Computed values

With rev-vdW-DF2, we obtain for CH₃C adsorbed on Al/Sc-terminated Al₃Sc(111) (supercell area of 1.16 nm²) (remark: not checked against measurements; the surface itself rearranges; lies above a mixture of thinner and denser layers in rev-vdW-DF2) a mean reaction energy per adsorbate for forming the adlayer from CH₄(g) and H₂(g), at 7.7 nm⁻² of 2.07 eV.

With DFT (r2SCAN), we obtain for a C–K defect pair (C_Si–Kᵢ) in alpha-quartz silicon dioxide (P3₂21) (charge state +1) a q_Bader(O) averaged over 2 atoms 1.3 Å from the defect center of -1.40 e, a Bader effective charge of an individual O atom at a distance of 2.4 Å from the defect center of -1.39 e, a Bader effective charge of an individual O atom at a distance of 2.6 Å from the defect center of -1.38 e, a Bader effective charge of an individual Si atom at a distance of 2.6 Å from the defect center of 3.23 e, a Bader effective charge of an individual Si atom at a distance of 2.8 Å from the defect center of 3.23 e and a Bader effective charge of an individual O atom at a distance of 3.0 Å from the defect center of -1.62 e.

Calculations on the reaction Ta(NH2)Br2* → Ta(NH)Br2* + H* on N-terminated ε-TaN(10-11) with RPBE//rev-vdW-DF2 (remark: this method puts whole depositions too far uphill) yield a ΔE of reaction with adsorbates at infinite separation of -1.39 eV.

Calculations on gaseous BHI (name: hydridoiodoboron) with ωB97X-D3(BJ) yield a boron–hydrogen distance of 1.192 Å, a boron–iodine distance of 2.072 Å and a bond angle ∠(H–B–I) of 125 °.